DFT results

With DFT-r2SCAN, we obtain for CdHg₃S₃Se (space group R3m) a formation energy referenced to the P-43m phases of CdHg₃Se₄ and CdHg₃S₄ of 4.239 meV/atom.